First-principles data

formula & symmetry & system & method & remark & result \\
\hline
(101) intermetallic YSc$_{4}$Ir$_{5}$ surface & P4/mmm & 9.5-Å-thick slab & r²SCAN+rVV10 & - & calculated energy band gap 0.0 eV \\
intermetallic CaMg$_{5}$Sn$_{6}$ & - & (010)-oriented film, film thickness ca. 14 Å, Miller indices {110} referred to the underlying tetragonal lattice & PBEsol & doubtful & DOS within ~0.2 eV of E$_{F}$ 0.453 states/eV per atom \\